At the MACE-MPA-0 (machine-learned potential) level, tetragonal Mg2BC2 (I4/mmm) shows a maximum zone-centre phonon frequency ω_max of the modelled cell of 1366 1/cm.

At the LDA level, cubic Sc6Ca4O13 (I-43m) (remark: doubtful: it includes the strain energy of another functional's geometry) shows a formation energy per atom of -3.48 eV per atom.

At the MS-PBEl level, HfSiC2 (P63mc) shows an electron effective mass of 0.34 m0.

According to r2SCAN, tetragonal Li4K4SeSTe2 (I4mm) has a formation energy per atom of -1.32 eV per atom.